* tantalum vanadium nitride TaVN2 (space group No. 44): SevenNet-l3i5 (machine-learned potential) bulk modulus 266 GPa
* Ni-Cu-Al compound NiCuAl (space group No. 8): PET-OMat-S (machine-learned potential) bulk modulus 142 GPa